1. CaCu$_2$Al$_3$ (#191): DFT (PBEsol) phonon-limited resistivity at 300 K along the best direction 7.44 μΩ cm, ratio of the highest to the lowest resistivity by direction 1.39, phonon-limited resistivity at 77 K by Ziman's formula 1.27 μΩ cm, rise of the phonon-limited resistivity with temperature at 300 K 0.378 % per K, Drude lifetime of the electrons at 300 K 17.8 fs, plasma energy in PBEsol 5.47 eV
2. LiMg3Pb2 (Pn-3m): DFT (PBEsol) phonon-limited resistivity at 300 K along the best direction 35.42 μΩ cm, ratio of the highest to the lowest resistivity by direction 1.00, phonon-limited resistivity at 77 K by Ziman's formula 6.25 μΩ cm, rise of the phonon-limited resistivity with temperature at 300 K 0.360 % per K, Drude lifetime of the electrons at 300 K 8.8 fs, plasma energy in PBEsol 3.96 eV
3. TcFe$_5$ (#164): DFT (PBEsol) phonon-limited resistivity at 300 K along the best direction 50.81 μΩ cm, size of the mean spin polarisation of a current that phonons alone scatter 0.00 %, largest spin polarisation along any direction of a current that phonons alone scatter 0.00 %
4. Zr$_3$SiC (#63): r2SCAN meta-GGA phonon-limited resistivity at 300 K along the best direction 18.52 μΩ cm
5. Sc$_2$BC$_2$ (#139): r2SCAN meta-GGA phonon-limited resistivity at 300 K along the best direction 12.17 μΩ cm
6. Ti5O2 (C2/m), spin-orbit: if heavy: r2SCAN meta-GGA phonon-limited resistivity at 300 K along the best direction 35.45 μΩ cm, ratio of the highest to the lowest resistivity by direction 3.86, phonon-limited resistivity at 77 K by Ziman's formula in r2SCAN, with any correction for spin-orbit coupling 5.31 μΩ cm, rise of the phonon-limited resistivity with temperature at 300 K in r2SCAN, with any correction for spin-orbit coupling 0.410 % per K, Drude lifetime of the electrons at 300 K in r2SCAN, with any correction for spin-orbit coupling 12.7 fs, plasma energy in r2SCAN, with any correction for spin-orbit coupling 2.47 eV
7. Cs$_2$Ag$_3$In (#51): r2SCAN meta-GGA phonon-limited resistivity at 300 K along the best direction 52.50 μΩ cm
8. BaCu2Ge (R-3m), spin-orbit: if heavy: r2SCAN meta-GGA phonon-limited resistivity at 300 K along the best direction 26.39 μΩ cm, ratio of the highest to the lowest resistivity by direction 4.17, phonon-limited resistivity at 77 K by Ziman's formula in r2SCAN, with any correction for spin-orbit coupling 7.95 μΩ cm, rise of the phonon-limited resistivity with temperature at 300 K in r2SCAN, with any correction for spin-orbit coupling 0.341 % per K, Drude lifetime of the electrons at 300 K in r2SCAN, with any correction for spin-orbit coupling 6.8 fs, plasma energy in r2SCAN, with any correction for spin-orbit coupling 4.50 eV
9. Y$_3$Pd$_5$ (#63): r2SCAN meta-GGA phonon-limited resistivity at 300 K along the best direction 17.69 μΩ cm
10. Pt$_3$Bi$_2$Se$_2$ (#12): r2SCAN meta-GGA phonon-limited resistivity at 300 K along the best direction 66.43 μΩ cm, ratio of the highest to the lowest resistivity by direction 2.10, phonon-limited resistivity at 77 K by Ziman's formula in r2SCAN 20.16 μΩ cm, rise of the phonon-limited resistivity with temperature at 300 K in r2SCAN 0.338 % per K, Drude lifetime of the electrons at 300 K in r2SCAN 5.7 fs, plasma energy in r2SCAN 3.17 eV
11. Ti2InN (P63/mmc): r2SCAN meta-GGA phonon-limited resistivity at 300 K along the best direction 32.80 μΩ cm
12. ScTi$_2$N$_3$ (#164): r2SCAN meta-GGA phonon-limited resistivity at 300 K along the best direction 23.94 μΩ cm
13. CaNiIn$_4$ (#63): r2SCAN meta-GGA phonon-limited resistivity at 300 K along the best direction 9.64 μΩ cm
14. BaNiGe (#62): DFT (PBEsol) phonon-limited resistivity at 300 K along the best direction 79.10 μΩ cm, ratio of the highest to the lowest resistivity by direction 2.57, phonon-limited resistivity at 77 K by Ziman's formula 23.48 μΩ cm, rise of the phonon-limited resistivity with temperature at 300 K 0.349 % per K, Drude lifetime of the electrons at 300 K 10.0 fs, plasma energy in PBEsol 2.04 eV
15. η2-CuAl: DFT (PBEsol) phonon-limited resistivity at 300 K along the best direction 4.00 μΩ cm, ratio of the highest to the lowest resistivity by direction 1.54, phonon-limited resistivity at 77 K by Ziman's formula 0.57 μΩ cm, rise of the phonon-limited resistivity with temperature at 300 K 0.384 % per K, Drude lifetime of the electrons at 300 K 22.7 fs, plasma energy in PBEsol 6.74 eV
16. Ti2NbSi2 (P4/mbm): r2SCAN meta-GGA phonon-limited resistivity at 300 K along the best direction 15.38 μΩ cm
17. ZnTi$_3$N$_2$ (#194): DFT (PBEsol) phonon-limited resistivity at 300 K along the best direction 39.83 μΩ cm, ratio of the highest to the lowest resistivity by direction 1.11, phonon-limited resistivity at 77 K by Ziman's formula 4.35 μΩ cm, rise of the phonon-limited resistivity with temperature at 300 K 0.425 % per K, Drude lifetime of the electrons at 300 K 18.0 fs, plasma energy in PBEsol 2.57 eV
18. ScNiCu (#62): r2SCAN meta-GGA phonon-limited resistivity at 300 K along the best direction 15.83 μΩ cm, ratio of the highest to the lowest resistivity by direction 2.36, phonon-limited resistivity at 77 K by Ziman's formula in r2SCAN 3.59 μΩ cm, rise of the phonon-limited resistivity with temperature at 300 K in r2SCAN 0.362 % per K, Drude lifetime of the electrons at 300 K in r2SCAN 12.9 fs, plasma energy in r2SCAN 4.06 eV
19. Ca2Zn5Ge (Cmcm): r2SCAN meta-GGA phonon-limited resistivity at 300 K along the best direction 36.98 μΩ cm
20. epsilon-Ti$_2$N (#136): r2SCAN meta-GGA phonon-limited resistivity at 300 K along the best direction 12.91 μΩ cm
21. Zr$_4$BN$_3$ (#221): r2SCAN meta-GGA phonon-limited resistivity at 300 K along the best direction 23.18 μΩ cm
22. Nb$_9$Mo$_7$ (#123), spin-orbit: if heavy: r2SCAN meta-GGA phonon-limited resistivity at 300 K along the best direction 6.28 μΩ cm, ratio of the highest to the lowest resistivity by direction 1.45, phonon-limited resistivity at 77 K by Ziman's formula in r2SCAN, with any correction for spin-orbit coupling 0.89 μΩ cm, rise of the phonon-limited resistivity with temperature at 300 K in r2SCAN, with any correction for spin-orbit coupling 0.373 % per K, Drude lifetime of the electrons at 300 K in r2SCAN, with any correction for spin-orbit coupling 12.9 fs, plasma energy in r2SCAN, with any correction for spin-orbit coupling 7.38 eV
23. Zr$_2$TlC (#194): DFT (PBEsol) phonon-limited resistivity at 300 K along the best direction 9.93 μΩ cm, ratio of the highest to the lowest resistivity by direction 5.70, phonon-limited resistivity at 77 K by Ziman's formula 1.89 μΩ cm, rise of the phonon-limited resistivity with temperature at 300 K 0.394 % per K, Drude lifetime of the electrons at 300 K 24.9 fs, plasma energy in PBEsol 3.79 eV
24. Sc$_4$GeSe$_3$ (#139): r2SCAN meta-GGA phonon-limited resistivity at 300 K along the best direction 22.13 μΩ cm
25. Fe$_5$B$_2$ (#65): DFT (PBEsol) phonon-limited resistivity at 300 K along the best direction 14.91 μΩ cm, mean spin polarisation of a current that phonons alone scatter 52 %, size of the mean spin polarisation of a current that phonons alone scatter 52 %, largest spin polarisation along any direction of a current that phonons alone scatter 62 %
26. Er$_4$GaS$_2$ (#63): DFT (PBEsol) phonon-limited resistivity at 300 K along the best direction 53.71 μΩ cm, ratio of the highest to the lowest resistivity by direction 2.98, phonon-limited resistivity at 77 K by Ziman's formula 15.59 μΩ cm, rise of the phonon-limited resistivity with temperature at 300 K 0.353 % per K, Drude lifetime of the electrons at 300 K 10.3 fs, plasma energy in PBEsol 2.44 eV
27. tetragonal ErNi2Ge2 (I4/mmm, #139): r2SCAN meta-GGA phonon-limited resistivity at 300 K along the best direction 15.48 μΩ cm
28. Zr2AlGe (Amm2), spin-orbit: if heavy: r2SCAN meta-GGA phonon-limited resistivity at 300 K along the best direction 13.57 μΩ cm, ratio of the highest to the lowest resistivity by direction 2.51, phonon-limited resistivity at 77 K by Ziman's formula in r2SCAN, with any correction for spin-orbit coupling 2.93 μΩ cm, rise of the phonon-limited resistivity with temperature at 300 K in r2SCAN, with any correction for spin-orbit coupling 0.375 % per K, Drude lifetime of the electrons at 300 K in r2SCAN, with any correction for spin-orbit coupling 15.8 fs, plasma energy in r2SCAN, with any correction for spin-orbit coupling 3.76 eV
29. Ti$_3$SiO (#63): DFT (PBEsol) phonon-limited resistivity at 300 K along the best direction 26.99 μΩ cm, ratio of the highest to the lowest resistivity by direction 2.45, phonon-limited resistivity at 77 K by Ziman's formula 2.85 μΩ cm, rise of the phonon-limited resistivity with temperature at 300 K 0.423 % per K, Drude lifetime of the electrons at 300 K 14.2 fs, plasma energy in PBEsol 3.12 eV
30. MnCo$_5$Al$_4$ (#166): DFT (PBEsol) phonon-limited resistivity at 300 K along the best direction 34.74 μΩ cm, size of the mean spin polarisation of a current that phonons alone scatter 0.00 %, largest spin polarisation along any direction of a current that phonons alone scatter 0.00 %
31. BaMg$_3$Zn$_2$ (#191), spin-orbit: if heavy: r2SCAN meta-GGA phonon-limited resistivity at 300 K along the best direction 15.77 μΩ cm, ratio of the highest to the lowest resistivity by direction 1.81, phonon-limited resistivity at 77 K by Ziman's formula in r2SCAN, with any correction for spin-orbit coupling 4.34 μΩ cm, rise of the phonon-limited resistivity with temperature at 300 K in r2SCAN, with any correction for spin-orbit coupling 0.351 % per K, Drude lifetime of the electrons at 300 K in r2SCAN, with any correction for spin-orbit coupling 8.1 fs, plasma energy in r2SCAN, with any correction for spin-orbit coupling 5.19 eV
32. Sc$_4$As$_3$S (#65): DFT (PBEsol) phonon-limited resistivity at 300 K along the best direction 15.92 μΩ cm, ratio of the highest to the lowest resistivity by direction 1.05, phonon-limited resistivity at 77 K by Ziman's formula 1.61 μΩ cm, rise of the phonon-limited resistivity with temperature at 300 K 0.391 % per K, Drude lifetime of the electrons at 300 K 18.8 fs, plasma energy in PBEsol 3.98 eV